Computed values

Within WC, δ-Pd₂Al₃ (remark: doubtful: it includes the strain energy of another functional's geometry) is found to have an E_f of -0.79 eV/atom.

Ga₄PAsSb₂ (Cm, no. 8) was studied in GGA-PBEsol, where its E_f equals -0.20 eV/atom.

MgPbSSe (P4/mmm, no. 123) was studied in r²SCAN, where its E_f equals -0.96 eV/atom.

Hf2TiO6 (Immm) was studied in r²SCAN (remark: doubtful: it includes the strain energy of another functional's geometry), where its E_f equals -3.47 eV/atom.